{"formula": "CdInLiNi", "sg": "No. 216", "case": "(110) surface, slab thickness = 4.5 Å", "xc": "DFT (PBE)", "E_surf [J/m²]": 0.78}